When interstitial Br (Brᵢ) diffusion in TiAl₃ (titanium trialuminide) in I4/mmm (host Al pushed off its site and replaced by Br in the relaxed initial state) is calculated with DFT (r2SCAN) (remark: not checked against measurements), the classical (001) in-plane migration barrier (no ZPE) is 1.13 eV and the migration energy E_m within the (001) plane including zero-point energy is 1.13 eV.